First-principles data

- hydroxylated monoclinic HfO2(001), with 7.6 bridging OH per nm², Zr atom (in C11H24N3Zr; bonded to 3 N and 2 C, and to 2 O of the surface) of reacted ZrCp(NMe2)3 (turned into C11H24N3Zr (with H from the slab, on Hf and O)), coverage 0.95 per nm²: r2SCAN on r2SCAN+rVV10 geometries (remark: other products may be lower) atoms-in-molecules (AIM) charge on Zr in the ground state 2.42 e, Bader atomic charge q(Zr) in the core-hole final state, hole charge counted 2.30 e, Bader electrons gained by the adsorbate upon core-hole creation (overestimates the charge transfer) 0.33
- bare Ge(100), with buckled dimers (p(2×2)), Zr atom (bonded to 4 N, and to 2 Ge of the surface) of intact adsorbed Zr(NMe2)4, coverage 0.78 per nm²: r2SCAN on r2SCAN+rVV10 geometries (remark: less sure, as electrons probably drifted into a level that the hole pulls down) Bader atomic charge q(Zr) in the core-hole final state, hole charge counted 2.03 e, Bader electrons gained by the adsorbate upon core-hole creation (overestimates the charge transfer) 0.64
- O4SiZr [I41/amd], Si-site P next to Si-site P, defect charge of 0: DFT-r2SCAN Bader charge of one Zr atom 3.3 Å from the defect center 2.69 e, Bader charge of one O atom 3.6 Å from the defect center -1.43 e, Bader charge of one Zr atom 3.6 Å from the defect center 2.75 e, Bader charge of one Si atom 4.0 Å from the defect center 3.14 e, Bader charge of one O atom 4.1 Å from the defect center -1.49 e, average partial charge from Bader analysis of 2 oxygen atoms 4.4 Å away from the defect center -1.46 e
- pristine monoclinic ZrO2(-111), surface Zr atom (bonded to 6 O, and to Cl of the adsorbate; 1.3 Å below the adsorbate-free surface's top heavy atom; one of 3 alike) beside reacted SiMe2Cl2 (split into C2H6ClSi (on O and Zr) and Cl (on Zr)), 0.75 nm⁻² coverage: r2SCAN on r2SCAN+rVV10 geometries (remark: other products may be lower) atoms-in-molecules (AIM) charge on Zr in the ground state 2.63 e, Bader atomic charge q(Zr) in the core-hole final state, hole charge counted 2.65 e, spread of the Zr 3d5/2 initial-state shifts across like atoms (highest minus lowest) 0.35 eV
- m-ZrO2(010) with TiN(001) top and bottom electrodes and 5.5 additional O atoms per nm², Zr atom (bonded to 6 O at 2.04 to 2.26 Å and 1 F at 2.21 Å; bonded to the added F; 3.4 Å into the monoclinic ZrO2(010) from the electrode's outer plane) at interstitial F (2.1 Å into the monoclinic ZrO2(010) from the electrode's outer plane) in a stack: DFT-r2SCAN (remark: one small model of the interface; includes a wider rearrangement of the stack) zirconium net charge from Bader partitioning of the ground-state density 2.69 e, number of electrons gained by the core-ionized atom in bands within ~1 eV of E_F 0.45
- cubic Sc2O3 [Ia-3], F on O's site next to Zr on Sc's site, charge 0, on the Sc site with 6 O at 2.08 to 2.16 Å, atom: Zr with 5 O at 2.05 to 2.24 Å and 1 F at 2.64 Å, part of the defect: DFT-r2SCAN QTAIM atomic charge of Zr in the ground state 1.88 e
- Si0.5Ge0.5(100) with Si–OH and Ge–H on every dimer, alternating sides along the dimer row, Zr atom (in C11H24N3Zr; bonded to 3 N and 5 C, and to O of the surface) of reacted ZrCp(NMe2)3 (turned into C11H24N3Zr (with H from the slab, on O)), 0.82 nm⁻² coverage: r2SCAN on r2SCAN+rVV10 geometries (remark: one random arrangement of the alloy; other products may be lower; less sure, as electrons probably drifted into a level that the hole pulls down) Bader atomic charge q(Zr) in the core-hole final state, hole charge counted 2.26 e, Bader electrons gained by the adsorbate upon core-hole creation (overestimates the charge transfer) 0.23
- hexagonal La2O3 [P-3m1], La-site Zr next to La-site Si, charge +2, atom: Zr with 6 O at 2.10 to 2.20 Å, part of the defect: DFT-r2SCAN QTAIM atomic charge of Zr in the ground state 2.61 e
- bixbyite In2O3, In-site Zr next to In-site Zn, charge 0, on the In site with 6 O at 2.18 Å and the In site with 6 O at 2.13 to 2.23 Å, atom: Zr with 6 O at 2.04 to 2.21 Å, part of the defect: DFT-r2SCAN QTAIM atomic charge of Zr in the ground state 2.64 e
- VN [P-6m2], Zr migration by the vacancy mechanism, on V's site, paired with a vacancy of V: DFT-r2SCAN (remark: a structure wasn't relaxed in its final electronic state) q_Bader(Zr) at the transition state 2.00 e, transition-state zirconium magnetic moment 0.04 μB, defect relaxation volume in the saddle-point configuration 8.6 Å^3, shortest Zr-N interatomic distance at the saddle point 2.11 angstrom, shortest Zr-V interatomic distance at the saddle point 2.68 angstrom
- HfZrO4 [Pc], La on Zr's site next to W on Hf's site, polar orthorhombic phase, Hf and Zr in alternate (001) planes, charge +1: DFT-r2SCAN Bader charge of one Zr atom 3.1 Å from the defect center 2.67 e, Bader charge of one O atom 3.1 Å from the defect center -1.30 e, Bader charge of one O atom 3.2 Å from the defect center -1.34 e, Bader charge of one O atom 3.4 Å from the defect center -1.34 e, Bader charge of one O atom 3.5 Å from the defect center -1.30 e, Bader charge of one O atom 3.7 Å from the defect center (lower value of the 2 types at that distance) -1.29 e
- β-Si3N4(0001) with 6.0 NH2 and 6.0 NH per nm², Zr atom (in C6H18N3Zr; bonded to 3 N, and to 2 N of the surface) of the adsorbed product of the step N-Zr(NEtMe)3* + NH3 → N-Zr(NH2)(NEtMe)2* + HNEtMe (earlier: Zr(NEtMe)4 binds at N-H and loses NEtMe as HNEtMe), coverage 0.67 per nm²: r2SCAN on r2SCAN+rVV10 geometries (remark: the product may have lower forms) atoms-in-molecules (AIM) charge on Zr in the ground state 2.42 e, Bader atomic charge q(Zr) in the core-hole final state, hole charge counted 2.34 e, Bader electrons gained by the adsorbate upon core-hole creation (overestimates the charge transfer) 0.36